According to r²SCAN+D3(BJ), CTe14 (R-3m) has a conduction-band effective mass of 0.26 m0.

According to TASK, CdS2O7 (P-1) has a conduction-band effective mass of 0.67 m0.